Computed values

Within r²SCAN+rVV10, a full inhibitor layer of acetic acid (bound by AcOH + H* → C2H3O2* + H2) on dimerized Si(100)-(2×1) surface saturated with one H atom per dimer atom (6.8 molecules per nm² in a 1.18 nm² surface cell) (remark: this layer may not form) is found to have a highest occupied level of the slab relative to vacuum of -3.82 eV and an energy of the slab's lowest empty electronic level with the vacuum level at zero of -2.27 eV.